compound	symmetry	functional	remark	net magnetic moment [μB per atom]
Zr3V3Si2B	P-62m	DFT (r2SCAN)	-	0.00
MgMnSi$_{2}$O$_{6}$ clinopyroxene	P2$_{1}$/c, #14	r2SCAN+U	the magnetic order is undecided	0.00